DFT results

GGA-PBEsol run on Tl3AsSeS2 (space group Cm) finished: isotropic aggregate VS = 1.134 km s⁻¹, Debye temperature (elastic) = 127.0 K
SCAN run on 3C-silicon carbide, (110) surface plane, 9.2 Å slab, dangling bonds saturated with H finished: electron affinity (EA) = 2.9 eV
PET-OMat-S+D3(BJ) (machine-learned potential) run on Bi2Sb2S3Se3 (space group Cm, monoclinic) finished: average volume per atom = 26 Å^3/atom
GGA-PBE run on Al2TaNbO8 (space group Cm), neutral Al vacancy (site 1 of 2), 36-atom cell finished: net μ_spin per cell = 2.997 μ_B, maximum spin magnetic moment on a single atom = 0.443 μ_B
MACE-MPA-0 (machine-learned potential) run on Mg6Al2ScGaO12 (space group Pm, monoclinic) finished: isotropic aggregate VS = 3.299 km s⁻¹, Debye temperature (elastic) = 490.4 K
DFT-LDA run on In2GaAl3Sb6 (space group Cm, monoclinic) (remark: doubtful: it includes the strain energy of another functional's geometry) finished: formation energy per atom = -0.1 eV per atom
PET-OMat-S (machine-learned potential) run on ordered Ge0.5Si0.5S2 (space group I-4, tetragonal), Cl on the S site, 1 of 20 replaced finished: energy of substitution = 0.0 eV
GGA-PBEsol run on W2Co2BP (space group Pmn21, orthorhombic), (010) surface plane, film thickness 17.5 Å finished: density of states within about 0.2 eV of the Fermi energy = 0.748 states/eV per atom
DFT-LDA run on MgMn6Sn5Ge (space group P6mm, hexagonal) (remark: doubtful: it includes the strain energy of another functional's geometry) finished: formation energy per atom = 0.2 eV per atom
r²SCAN run on YB6 (space group Pm-3m), neutral B interstitial, 28-atom cell, Y-rich finished: defect formation energy = 4.4 eV
r²SCAN run on PdNiSi2 (space group P21/m, monoclinic), (010) surface plane, film thickness 5.1 Å finished: work function φ = 4.6 eV
MS2 run on FeNiAs4 (space group R-3m, rhombohedral) finished: density of states within about 0.4 eV of the Fermi energy = 0.488 states/eV per atom
GGA-PBEsol run on AlN (space group F-43m), (110) surface, 9.3 Å film finished: ionization energy = 5.7 eV [expt.: AlN (P63mc): ionisation energy = 9.5 eV (air-exposed epitaxial film, unchanged after sputter and anneal, synchrotron ARUPS)]
rigid-ion Morse (force field) run on ZnSnO3 (zinc metastannate) (space group R32, rhombohedral) finished: elastic stiffness constant C44 = 74.67 GPa, νH = 0.296, polycrystalline longitudinal elastic wave velocity vl = 6.145 km s⁻¹, isotropic aggregate VS = 3.309 km s⁻¹, Debye temperature (elastic) = 492.5 K
GGA-PBE run on ordered Zr0.5Ti0.5O2 (space group Pc, monoclinic) finished: Zr–neighbour distance averaged over the 7 closest atoms = 2.169 Å
PET-OMat-S (machine-learned potential) run on LiSrCa3GaAs4 (space group Cm, monoclinic) finished: Voigt–Reuss–Hill shear modulus = 24.94 GPa, aggregate Young's modulus Y (VRH) = 61.92 GPa, highest Gamma-point phonon wavenumber of the calculated cell = 458.7 cm⁻¹, energy of mixing ΔE_mix (reference states: LiCa4GaAs4 and LiSr4GaAs4, both in space group Cm) = -4.601 meV per atom